Formula; Symmetry; Case; Theory; Remark; Result
LaPdGaAl₂; -; slab cut parallel to the (100) plane, ~9 Å thick ({100} of the parent tetragonal lattice), outermost Al replaced by Tl; BEEF-vdW; -; density of states within about 0.2 eV of the Fermi level 0.648 states/eV per atom
Y2Ni2Sn; Immm; (010) surface, 5.6 Å film; HSE06; -; density of states within about 0.2 eV of the Fermi level 0.415 states/eV per atom
Nb3Ru; Cmcm; (001) surface, 9.0 Å film; r2SCAN; -; density of states within about 0.2 eV of the Fermi level 0.920 states/eV per atom
WPtCu; P4/nmm; (100)-oriented surface, slab thickness = 6.9 Å; r2SCAN; -; density of states within about 0.2 eV of the Fermi level 0.622 states/eV per atom
Pd5Cu4; I4/mmm; (101) surface, 10.1 Å film; HSE06; -; density of states within about 0.2 eV of the Fermi level 0.391 states/eV per atom
Y₂PdAg; P4/mmm; (110)-oriented surface, slab thickness = 14.9 Å; r2SCAN+rVV10; doubtful; density of states within about 0.2 eV of the Fermi level 0.652 states/eV per atom
Mn5Al; Cmmm; (100) surface, 3.9 Å film; HSE06; -; "density of states within about 0.2 eV of the Fermi level 0.402 states/eV per atom; spin polarisation near the Fermi level -28.50 %; largest spin moment on one atom 3.830 μB"
Au₂Ag₂SnBi; I4mm; (100)-oriented surface, slab thickness = 4.1 Å; SG4; doubtful; density of states within about 0.2 eV of the Fermi level 0.399 states/eV per atom
ScZrCu₄Ga₂; P-6m2; (11-20)-oriented surface, slab thickness = 6.2 Å; BEEF-vdW; -; density of states within about 0.2 eV of the Fermi level 0.708 states/eV per atom
Ta₄WMo₅; P4/mmm; -; HSE06; -; density of states within about 0.2 eV of the Fermi level 0.466 states/eV per atom
Sr₂Cu; -; slab cut parallel to the (110) plane, around 8 angstroms thick, outermost copper swapped out for magnesium; r2SCAN; -; density of states within about 0.2 eV of the Fermi level 1.215 states/eV per atom
VAu₃; P4/nmm; (001)-oriented surface, slab thickness = 13.3 Å; LDA; -; density of states within about 0.2 eV of the Fermi level 0.765 states/eV per atom
YScMn₂CSi₂; Cm; (010)-oriented surface, slab thickness = 3.7 Å; r2SCAN+rVV10; -; "density of states within about 0.2 eV of the Fermi level 0.467 states/eV per atom; spin polarisation near the Fermi level -30.57 %; largest spin moment on one atom 3.037 μB"
UPt; R-3m; -; LDA; -; "density of states within about 0.2 eV of the Fermi level 2.418 states/eV per atom; mean Fermi velocity 2.079 10⁵ m/s; largest spin moment on one atom 0.000 μB"
HfV₂SnS₈; Pm; isolated sheet, thickness 1 layer; r2SCAN; -; "density of states within about 0.2 eV of the Fermi level 0.310 states/eV per atom; spin polarisation near the Fermi level 90.83 %; largest spin moment on one atom 1.216 μB"
VPd; P4/nmm; (100) surface, 9.2 Å film; PBEsol; -; "density of states within about 0.2 eV of the Fermi level 1.125 states/eV per atom; spin polarisation near the Fermi level 2.64 %; largest spin moment on one atom 1.135 μB"
ScTiIr; Pnma; (001)-oriented surface, slab thickness = 7.7 Å; r2SCAN+SOC; -; density of states within about 0.2 eV of the Fermi level 0.994 states/eV per atom
CrNbCN; R3m; (11-20)-oriented surface, slab thickness = 7.6 Å; r2SCAN; -; "density of states within about 0.2 eV of the Fermi level 0.293 states/eV per atom; spin polarisation near the Fermi level 34.10 %; largest spin moment on one atom 2.900 μB"
CaZnPb; -; (10-10) film, about 12 Å thick, with Ga for the outermost Zn; r2SCAN; -; density of states within about 0.2 eV of the Fermi level 0.531 states/eV per atom
Zr₃MoRu₂Si₃; Amm2; -; PBEsol; -; density of states within about 0.2 eV of the Fermi level 0.355 states/eV per atom
PtPdCu₂; -; slab cut parallel to the (110) plane, around 8 angstroms thick, outermost copper swapped out for magnesium; HSE06; -; density of states within about 0.2 eV of the Fermi level 0.238 states/eV per atom
V₄Al₅; I4/mmm; (001)-oriented surface, slab thickness = 7.1 Å; v2-sregTM; -; density of states within about 0.2 eV of the Fermi level 0.753 states/eV per atom
BaRh₂Zn; R-3m; -; HSE06; -; "density of states within about 0.2 eV of the Fermi level 0.327 states/eV per atom; mean Fermi velocity 5.142 10⁵ m/s"
MnIr₄; I4/m; -; r2SCAN; not the ground state; "density of states within about 0.2 eV of the Fermi level 0.759 states/eV per atom; spin polarisation near the Fermi level 29.31 %; largest spin moment on one atom 3.637 μB"